substitutional Cl on Si sites at the (101) twin boundary in C54 TiSi2, 1.24 solute atoms per nm², with a the shortest axis and c the longest by DFT (PBEsol) (remark: not checked against measurements; the solute's site lies off the boundary plane) => E_seg (best site, relative to the matching site in bulk TiSi2, negative if bound) 0.07 eV